formula, symmetry, case, theory, remark, result
tetragonal tungstic oxide, P4/ncc, at 8 GPa, PET-OMat-S (machine-learned potential), -, min. optical phonon freq. at Γ (imag. as negative) -74.81 1/cm
24R-carborundum, -, "+2.4% equibiaxial strain in (0001), other strain components zero", PBE, -, strain energy per atom 20.80 meV atom⁻¹; mean biaxial stress (tension positive) 12.63 GPa
1T-rhodium ditelluride, P-3m1, -, vdW-DF, doubtful: it relaxed to a cell whose proportions differ from the given one's by over 8%; without LO-TO splitting, highest-frequency Γ mode without LO–TO splitting 167 1/cm
LiCdAuSn, F-43m, -, PET-MAD-S 1.6 (machine-learned potential), -, volume per atom 19 Å³/atom
antiperovskite Yb3SnO, -, -, MACE-MPA-0 (machine-learned potential), -, ΔEf -1.8 eV/atom
BaMn2Bi2, I4/mmm, +2.4% biaxial strain parallel to (100), PBEsol, -, volume per atom 28 Å³/atom
Hf3Co2Si3, Cmcm, -, PBE, -, a 3.825 Å; unit cell dimension b 9.938 Å; unit-cell edge length c 12.80 Å
ordered FeGe0.25Si0.75, R3, -, PBEsol, -, a 6.299 Å; unit-cell edge length c 7.781 Å; theoretical density 7.085 g/cc; mean distance to the closest neighbouring atom 2.290 Å
Au4InBi, R3, "ε_[0001] = -1.5%, uniaxial", PBEsol, doubtful, strain energy per atom 0.727 meV atom⁻¹
Sr3Fe2O5Cl2, I4/mmm, -, PBE, -, net magnetization 0.7 Bohr magnetons per atom
Sc2NbVMg4Sb4, C222, -, PET-OMat-S (machine-learned potential), -, min. optical phonon freq. at Γ (imag. as negative) 51.93 1/cm
Fe2NiNO, I4mm, -1.6% biaxial strain parallel to (100), PBE, -, unit-cell edge length c 12.90 Å; theoretical density 6.616 g/cc; mean distance to the closest neighbouring atom 1.923 Å; smallest first-neighbour distance of iron 1.981 Å; distance from iron to the furthest atom in its first coordination sphere 2.087 Å; strain along the (100) plane normal 1.543 %